First-principles data

Crystal, Space group, Case, Theory, Result
trigonal Ga3InTe2Se2, P3m1, -, PBE+D3(BJ), c13 12.23 GPa; c33 34.44 GPa; c44 11.20 GPa; ν_VRH 0.244
monoclinic ordered SnSe0.75S1.25, Cm, "2D slab, 1 ML", PBE+D3(BJ), mean nearest-neighbour (NN) spacing 2.618 Å; vertical distance between the top and bottom atoms 3.275 Å; cell length a 7.443 Å; lattice parameter b 12.88 Å
orthorhombic Rb3Cs3Cl3I2Br, Cmm2, -, r2SCAN meta-GGA, average electron effective mass 0.34 mₑ
rhombohedral scandium indium oxide ScIn3O6, R3, "neutral In vacancy (site 1 of 3), supercell of 30 atoms", DFT (PBE), net spin magnetization integrated over the cell 3 μ_B; maximum local spin moment 0.328 μ_B